Simulation summary

low-density amorphous InGaZnO₄ (5.53 g/cm³), O atom (bonded to 2 Ga and 1 Zn; 3.16 Å from the defect) at an O vacancy holding two H (charge +2; as one H on metal and a hydroxyl; the missing O was bonded to 2 In and 2 Zn; nearest metals In at 1.9 Å, In at 2.1 Å, Zn at 2.4 Å, Zn at 3.1 Å and Ga at 3.6 Å)
functional: LAK on r²SCAN geometries
remark: such values missed their lab check; a learned potential made the glass
nuclear quadrupole coupling constant C_Q of ¹⁷O: 4.71 MHz

amorphous oxide with a metal composition of In:Ga:Zn = 1:3:2, O atom (bonded to 2 Ga and 1 Zn; 3.09 Å from the defect) at an O vacancy holding one H (charge +1; as H on metal; the missing O was bonded to 3 Ga; nearest metals Ga at 1.7 Å, Ga at 1.9 Å, Ga at 2.0 Å, Zn at 3.5 Å and Zn at 3.5 Å)
functional: DFT (r2SCAN)
remark: such values missed their lab check; a learned potential made the glass
nuclear quadrupole coupling constant C_Q of ¹⁷O: 6.54 MHz
asymmetry ηQ of the quadrupole coupling tensor: 0.10

amorphous In-Ga-Zn oxide (In:Ga:Zn = 10:1:1), O atom (bonded to 3 In and 1 Zn at 1.94 to 2.22 Å), defect-free, quenched sample 2
functional: LAK on r²SCAN geometries
remark: such values missed their lab check; a learned potential made the glass
nuclear quadrupole coupling constant C_Q of ¹⁷O: -2.14 MHz

indium gallium oxide (amorphous, 1 In per 1 Ga), O atom (bonded to 1 In and 2 Ga at 1.81 to 2.34 Å), quenched sample no. 4, free of defects
functional: LAK on r²SCAN geometries
remark: such values missed their lab check; a learned potential made the glass
nuclear quadrupole coupling constant C_Q of ¹⁷O: 5.37 MHz

indium gallium oxide (amorphous, 1 In per 2 Ga), O atom (bonded to 1 In and 3 Ga at 1.96 to 2.24 Å), quenched sample no. 1, free of defects
functional: r²SCAN with semicore states
remark: such values missed their lab check; a learned potential made the glass
nuclear quadrupole coupling constant C_Q of ¹⁷O: 3.67 MHz

amorphous In-Ga-Zn oxide (In:Ga:Zn = 1:2:1), O atom (bonded to 1 In, 1 Ga and 1 Zn; 2.98 Å from the defect) at an O vacancy (charge +2; the missing O was bonded to 2 Ga and 1 Zn; nearest metals Zn at 2.2 Å, Ga at 2.3 Å, Ga at 2.6 Å, Zn at 3.3 Å and Zn at 3.5 Å)
functional: DFT (r2SCAN)
remark: such values missed their lab check; a learned potential made the glass
nuclear quadrupole coupling constant C_Q of ¹⁷O: -4.22 MHz
asymmetry ηQ of the quadrupole coupling tensor: 0.77

gallium zinc oxide (amorphous, 5 Ga per 1 Zn), O atom (bonded to 3 Ga; 3.54 Å from the defect) at an O vacancy holding one H (charge -1; as H on metal; the missing O was bonded to 3 Ga; nearest metals Ga at 1.5 Å, Ga at 1.7 Å, Ga at 2.1 Å, Ga at 3.2 Å and Ga at 3.4 Å)
functional: HSE06 on r²SCAN geometries
remark: such values missed their lab check; a learned potential made the glass; metals trap two of the electrons, and in HSE06 such forms are almost never as stable as charge +1
nuclear quadrupole coupling constant C_Q of ¹⁷O: 6.45 MHz

amorphous oxide with a metal composition of In:Ga:Zn = 3:2:1, O atom (bonded to 2 In and 1 Ga at 1.81 to 2.28 Å), quenched sample no. 2, free of defects
functional: HSE06 on r²SCAN geometries
remark: such values missed their lab check; a learned potential made the glass
nuclear quadrupole coupling constant C_Q of ¹⁷O: 5.29 MHz

amorphous oxide with a metal composition of In:Ga:Zn = 4:2:3, O atom (bonded to 2 In and 1 Zn at 1.94 to 2.06 Å), quenched sample no. 5, free of defects
functional: r²SCAN with semicore states
remark: such values missed their lab check; a learned potential made the glass; the sign means little, as η is near 1
nuclear quadrupole coupling constant C_Q of ¹⁷O: -5.40 MHz

amorphous oxide with a metal composition of In:Ga:Zn = 1:3:6, O atom (bonded to 1 In, 1 Ga and 2 Zn at 1.86 to 2.44 Å), quenched sample no. 3, free of defects
functional: HSE06 on r²SCAN geometries
remark: such values missed their lab check; a learned potential made the glass
nuclear quadrupole coupling constant C_Q of ¹⁷O: -2.20 MHz

amorphous oxide with a metal composition of In:Ga:Zn = 2:1:2, O atom (bonded to 2 In and 2 Zn; 2.94 Å from the defect) at an O vacancy holding one H (charge -1; as H on metal; the missing O was bonded to 3 In and 1 Ga; nearest metals Ga at 1.6 Å, In at 2.2 Å, In at 2.4 Å, In at 2.5 Å and Ga at 3.4 Å)
functional: LAK on r²SCAN geometries
remark: such values missed their lab check; a learned potential made the glass; the structure isn't a minimum in HSE06; it may ionize in a larger cell; metals trap two of the electrons, and in HSE06 such forms are almost never as stable as charge +1
nuclear quadrupole coupling constant C_Q of ¹⁷O: -1.73 MHz

amorphous In-Ga-Zn oxide (In:Ga:Zn = 2:1:1), O atom (bonded to 3 Ga; 3.17 Å from the defect) at an O vacancy holding one H (charge -1; as H on metal; the missing O was bonded to 2 Ga and 1 Zn; nearest metals Ga at 1.7 Å, Ga at 1.9 Å, Zn at 2.4 Å, Ga at 2.6 Å and Ga at 3.7 Å)
functional: DFT (r2SCAN)
remark: such values missed their lab check; a learned potential made the glass; the structure isn't a minimum in HSE06; metals trap two of the electrons, and in HSE06 such forms are almost never as stable as charge +1
nuclear quadrupole coupling constant C_Q of ¹⁷O: 5.78 MHz
asymmetry ηQ of the quadrupole coupling tensor: 0.48

amorphous In-Ga oxide (In:Ga = 3:1), O atom (bonded to 3 In; 1.81 Å from the defect) at interstitial H (charge -1; as a hydroxyl; nearest metals In at 2.5 Å, In at 2.5 Å, In at 2.8 Å, In at 3.0 Å and In at 3.1 Å)
functional: LAK on r²SCAN geometries
remark: such values missed their lab check; a learned potential made the glass; it may ionize in a larger cell; metals trap two of the electrons, and in HSE06 such forms are almost never as stable as charge +1; includes a lasting rearrangement of the glass
nuclear quadrupole coupling constant C_Q of ¹⁷O: 4.32 MHz

amorphous oxide with a metal composition of In:Ga:Zn = 5:1:6, O atom (bonded to 3 In and 1 Zn; 2.65 Å from the defect) at an O vacancy (charge 0; the missing O was bonded to 1 In and 3 Zn; nearest metals In at 1.5 Å, Zn at 1.5 Å, Zn at 2.4 Å, Zn at 2.9 Å and In at 3.5 Å)
functional: HSE06 on r²SCAN geometries
remark: such values missed their lab check; a learned potential made the glass; it may ionize in a larger cell; the sign means little, as η is near 1
nuclear quadrupole coupling constant C_Q of ¹⁷O: 1.78 MHz

amorphous In-Ga oxide (In:Ga = 1:5), O atom (bonded to 2 In and 1 Ga; 3.86 Å from the defect) at an O vacancy holding two H (charge +2; as one H on metal and a hydroxyl; the missing O was bonded to 1 In and 3 Ga; nearest metals Ga at 1.9 Å, Ga at 2.2 Å, Ga at 2.3 Å, In at 2.5 Å and Ga at 3.6 Å)
functional: LAK on r²SCAN geometries
remark: such values missed their lab check; a learned potential made the glass
nuclear quadrupole coupling constant C_Q of ¹⁷O: 5.23 MHz

amorphous Ga2O3, O atom (bonded to 3 Ga at 1.82 to 1.89 Å), defect-free, quenched sample 4
functional: DFT (r2SCAN)
remark: such values missed their lab check; a learned potential made the glass
nuclear quadrupole coupling constant C_Q of ¹⁷O: 5.05 MHz
asymmetry ηQ of the quadrupole coupling tensor: 0.33

indium zinc oxide (amorphous, 1 In per 3 Zn), O atom (bonded to 4 Zn; 3.39 Å from the defect) at an O vacancy (charge +2; the missing O was bonded to 2 In and 2 Zn; nearest metals In at 2.1 Å, Zn at 2.6 Å, Zn at 2.6 Å, In at 2.7 Å and Zn at 3.2 Å)
functional: LAK on r²SCAN geometries
remark: such values missed their lab check; a learned potential made the glass; includes a lasting rearrangement of the glass
nuclear quadrupole coupling constant C_Q of ¹⁷O: 3.86 MHz

amorphous oxide with a metal composition of In:Ga:Zn = 2:2:1, O atom (bonded to 1 In, 2 Ga and 1 Zn; 3.44 Å from the defect) at interstitial H (charge +1; as a hydroxyl; nearest metals In at 2.3 Å, Ga at 2.6 Å, In at 2.6 Å, In at 2.7 Å and Ga at 2.9 Å)
functional: HSE06 on r²SCAN geometries
remark: such values missed their lab check; a learned potential made the glass
nuclear quadrupole coupling constant C_Q of ¹⁷O: 3.33 MHz

amorphous oxide with a metal composition of In:Ga:Zn = 1:4:1, O atom (bonded to 2 Ga and 1 Zn; 2.56 Å from the defect) at an O vacancy holding two H (charge 0; as two H on metals; the missing O was bonded to 1 In and 2 Ga; nearest metals Ga at 2.1 Å, Ga at 2.4 Å, In at 2.5 Å, Ga at 2.9 Å and Ga at 3.3 Å)
functional: LAK on r²SCAN geometries
remark: such values missed their lab check; a learned potential made the glass
nuclear quadrupole coupling constant C_Q of ¹⁷O: 4.29 MHz